Simulation summary

## Zn3Ga5 (R-3m)
PBEsol results
remark: without LO-TO splitting
highest phonon wavenumber at q = 0 (without LO–TO splitting): 229 cm⁻¹

## ZrZnSb2 (Amm2)
r²SCAN results
mass density: 7.381 g/cc
average nearest-neighbor distance: 2.791 Å
unit-cell parameter a: 4.071 Å
b-axis lattice constant: 3.914 Å
c-axis lattice parameter: 11.30 Å
mean Zn-site bond distance (CN = 7): 2.841 Å

## TaN (P-62m), at 2 GPa
HSE06 results
remark: without LO-TO splitting
highest phonon wavenumber at q = 0 (without LO–TO splitting): 720 cm⁻¹

## ordered HfCl2I0.5Br1.5 (P1)
HSE06+D3 results
mass density: 4.308 g/cc
average nearest-neighbor distance: 2.481 Å
unit-cell parameter a: 6.222 Å
b-axis lattice constant: 6.502 Å
c-axis lattice parameter: 8.425 Å
avg. NN distance (Br): 2.451 Å

## ZnO (P42/mmc)
HSE06 results
remark: doubtful
calculated minimum direct band gap: 1.464 eV
experiment: ZnO (wurtzite, P63mc): band gap = 3.35 eV (300 K, direct)

## TaPd2Ni (P4/mmm), -1.2% biaxial strain in the (001) plane
r²SCAN results
atomic volume: 14.1 Å³/atom

## TiNi4Al5 (P4/mmm)
HSE06 results
calculated energy gap: 0.00 eV

## ordered ScTiSi0.75Ge0.25 (I4mm)
r2SCAN+SOC results
electronic DOS in a window of about ±0.4 eV centered on the Fermi energy: 0.797 states/eV per atom
alloy formation enthalpy from the P4/nmm parent compounds ScTiSi and ScTiGe: -0.113 meV per atom

## ScPd2Mg2 (P-3m1)
HSE06 results
ΔEf: -0.73 eV atom⁻¹

## Cr3Si (Pm-3n), -3% biaxial strain in the (111) plane
r2SCAN+rVV10 results
electronic DOS in a window of about ±0.2 eV centered on the Fermi energy: 0.614 states/eV per atom
strain energy: 36.27 meV per atom
average of the two in-plane principal stresses (tension taken as positive): -18.14 GPa

## ordered TiPtS3Te0.5Se0.5 (Cm)
HSE06+D3(BJ) results
calculated minimum direct band gap: 1.074 eV
harmonic average of the effective mass of holes over crystal directions: 0.563 m₀

## ordered Sn1.5Si0.5C3 (R3m)
HSE06 results
electronic DOS in a window of about ±0.2 eV centered on the Fermi energy: 0.074 states/eV per atom

## elpasolite K2LiAlH6, at 4.5 GPa
M06-2X results
calculated minimum direct band gap: 7.020 eV

## LaPdAuAg (R3m)
r²SCAN results
resistivity ρ at 300 K: 23.7 μΩ·cm

## ordered In0.2Al0.8P0.6As0.4 (Imm2), -1.2% biaxial strain in the (001) plane
PBEsol results
strain energy: 2.271 meV per atom
average of the two in-plane principal stresses (tension taken as positive): -1.377 GPa

## Al2C (P-3m1)
MS0 results
ΔEf: 0.23 eV atom⁻¹